Rh3Ga in I4/mmm, no. 139 / r2SCAN meta-GGA / electronic DOS in a window of about ±0.2 eV centered on the Fermi energy: 0.732 states/eV per atom / Fermi velocity averaged over the Fermi surface: 2.371 10⁵ m/s
Y2Co3RhB4C2 in C222, no. 21 / DFT (PBEsol) / V/N: 11 A^3/atom
InPbClI2 in Cmcm, no. 63 / rVV10 / heat of formation: -1.0 eV atom⁻¹
(1 0 0)-oriented Fe2PtNi surface in I-4m2, no. 119, 3.7 Å slab / HSEsol (remark: doubtful: it includes the strain energy of another functional's geometry) / surface energy per unit area: 2.2 J m-2
CrCo2Zn2 in I4/mmm, neutral Zn vacancy, 25-atom cell, from the pure elements / r2SCAN meta-GGA / formation enthalpy: 1.3 eV
Sr3Ca2Sb3 in P63/mcm, neutral Sb vacancy, 32-atom cell, from the pure elements / MACE-MPA-0 (machine-learned potential) / formation enthalpy: 3.2 eV
KSrBr3 in Cmcm, no. 63 / MS-B86bl / harmonic average of the effective mass of holes over crystal directions: 1.447 mₑ
Sr3RhC3P2N in Pm, no. 6 / DFT (PBEsol) / Voigt–Reuss–Hill shear modulus: 16.95 GPa / Young's modulus (Voigt–Reuss–Hill average): 43.06 GPa / Hill-averaged Poisson ratio: 0.271 / polycrystalline longitudinal sound velocity: 3.724 km s⁻¹ / S-wave velocity of the polycrystalline material: 2.089 km s⁻¹ / elastic Debye temperature θ_D: 253.2 K
(1 0 0)-oriented SrCa5Zn6 surface in Cmmm, no. 65, 7.8 Å slab / HSE12 / work function φ: 3.1 eV
(1 0 0)-oriented K2NaCdF6 surface in I4/m, no. 87, 12.0 Å slab / HISS / work function φ: 9.4 eV
(1 0 0)-oriented Rb2CrCl4 surface in I4/mmm, no. 139, 7.4 Å slab / HSE12s / conduction band minimum below the vacuum level: 2.2 eV
Y3Rh9Sn3Si2 in P-62m, no. 189, neutral vacant Si site, 34-atom supercell, elemental reference states / DFT (PBEsol) / formation enthalpy: 3.4 eV
Ti4Nb3Pt2 in P-3m1, no. 164 / PET-OMat-S (machine-learned potential) / heat of formation: -0.5 eV atom⁻¹
Mg3RhCu2, (110)-oriented film, thickness ≈ 9 Å, Zn substituted for the outermost Mg / HSEsol / work function φ: 4.4 eV
(0 0 1)-oriented Pd8CuSi2 surface in Immm, no. 71, 5.7 Å slab / r2SCAN meta-GGA / electronic DOS in a window of about ±0.2 eV centered on the Fermi energy: 0.657 states/eV per atom
(11-20)-oriented Co3AgCu3 surface in R3m, no. 160, 5.1 Å slab / r2SCAN meta-GGA / surface energy per unit area: 1.7 J m-2
(1 1 1)-oriented Y6Al2N surface in Fm-3m, no. 225, 5.5 Å slab / HSE06 hybrid DFT / work function φ: 3.7 eV
MgScInS4 in Imma, Cl substituting for S (next to 1 In, 1 Mg and 2 Sc), 1 in 16 / HSE06 hybrid DFT (remark: doubtful: it includes the strain energy of another functional's geometry) / substitutional energy: 0.3 eV
HfTi2Se6 in P-31m, sheet, 1 layer / HSE06+D3(BJ) / conduction band minimum below the vacuum level: 5.1 eV
Ta3Ti3WCo5 in Imm2, no. 44 / EAM (force field) / V/N: 15 A^3/atom
Ga5AlN5As in P3, no. 143 / DFT (PBEsol) (remark: doubtful) / static k value: 13
wurtzite-stannite MgCu2SiS4, Mn substitutional on Cu, 1-in-8 replacement / PBEsol+DMFT / largest paramagnetic-state d-shell local moment at long times: 3.822 μ_B / maximum equal-time d-shell moment: 3.868 μ_B
GaAl3P2As2 in Cmm2, no. 35, Ge substitutional on Ga, 1-in-4 replacement / r2SCAN meta-GGA / substitutional energy: 1.8 eV
MgHg2Te3 in Cc, Sb substituting for Te (site 1 of 3), 1 in 18 / r2SCAN meta-GGA / substitutional energy: 1.4 eV